Computed values

crystal, space group, functional, remark, result
CuHg(SeO3)2, "P21/c, No. 14", r²SCAN+U, "Some of its fitted couplings may be false, so none of these values can be relied on", mean atomic spin moment of copper including its induced spin density 1 Bohr magnetons
Ca2NiTa2O8, "C2/c, No. 15", r²SCAN+U, -, mean atomic spin moment of nickel including its induced spin density 2 Bohr magnetons
Hg2ReF6, P-31m, DFT (r2SCAN), -, mean atomic spin moment of rhenium including its induced spin density 1.69 Bohr magnetons
FePtP, "P4/nmm, No. 129", DFT (r2SCAN), "With all its spins parallel, the crystal lies 54 meV per spin above this order in r2SCAN, which is far less than in the model. So its spins don't follow the model, and none of these values can be relied on", mean atomic spin moment of iron including its induced spin density 1.64 Bohr magnetons
La4Os6O19, "I23, No. 197", DFT (r2SCAN), -, mean atomic spin moment of osmium including its induced spin density 1.05 Bohr magnetons
NaPdZr2F11, "C2/m, No. 12", DFT (r2SCAN), -, mean atomic spin moment of palladium including its induced spin density 2 Bohr magnetons
Li4MnFeO6, "C2, No. 5", DFT (r2SCAN), -, mean atomic spin moment of manganese including its induced spin density 2.92 Bohr magnetons; mean atomic spin moment of iron including its induced spin density 3.95 Bohr magnetons
EuNiGe2, "Cmcm, No. 63", r²SCAN+U, -, mean atomic spin moment of europium including its induced spin density 7.03 Bohr magnetons
Ba2MnHfO6, "Fm-3m, No. 225", r²SCAN+U, -, mean atomic spin moment of manganese including its induced spin density 3 Bohr magnetons
ordered Cs0.5Rb0.5FeCl4, "C2/m, No. 12", r²SCAN+U+rVV10, -, mean atomic spin moment of iron including its induced spin density 5 Bohr magnetons
MnTaO4, "P2/c, No. 13", r²SCAN+U, -, mean atomic spin moment of manganese including its induced spin density 4 Bohr magnetons
C6H8FeKN3O10, "P2/c, No. 13", r²SCAN+U+rVV10, -, mean atomic spin moment of iron including its induced spin density 4 Bohr magnetons
CaZnNiF6, "P42nm, No. 102", r²SCAN+U, -, mean atomic spin moment of nickel including its induced spin density 2 Bohr magnetons
BiCrCl6, "C2, No. 5", r²SCAN+U+rVV10, -, mean atomic spin moment of chromium including its induced spin density 3 Bohr magnetons
Y2Mn3Al, "R-3m, No. 166", DFT (r2SCAN), -, mean atomic spin moment of manganese including its induced spin density 3.56 Bohr magnetons
MnAs2O7, "P21, No. 4", r²SCAN+U, "Some of its fitted couplings may be false, so none of these values can be relied on", mean atomic spin moment of manganese including its induced spin density 3 Bohr magnetons
FeGeOTe, "Pbcm, No. 57", DFT (r2SCAN), "With all its spins parallel, the crystal lies 29 meV per spin above this order in r2SCAN+rVV10, which is far less than in the model. So its spins don't follow the model, and none of these values can be relied on", mean atomic spin moment of iron including its induced spin density 3.91 Bohr magnetons
K2FeF5·H2O, C2/c, r²SCAN+U, -, mean atomic spin moment of iron including its induced spin density 5 Bohr magnetons
CsGdZnTeSe2, Cmcm, r²SCAN+rVV10, -, mean atomic spin moment of gadolinium including its induced spin density 7 Bohr magnetons
Rb4MnBr6, "R-3c, No. 167", r²SCAN+U+rVV10, -, mean atomic spin moment of manganese including its induced spin density 5 Bohr magnetons
TiRhPdSn, "I-4m2, No. 119", DFT (r2SCAN), -, mean atomic spin moment of titanium including its induced spin density 0.90 Bohr magnetons
CoCrS3, "P21/m, No. 11", DFT (r2SCAN), -, mean atomic spin moment of chromium including its induced spin density 3 Bohr magnetons
NiIr3, "P4/mmm, No. 123", DFT (r2SCAN), -, mean atomic spin moment of nickel including its induced spin density 0.39 Bohr magnetons
Fr2RhO3, "Cmcm, No. 63", r²SCAN+rVV10, -, mean atomic spin moment of rhodium including its induced spin density 1 Bohr magnetons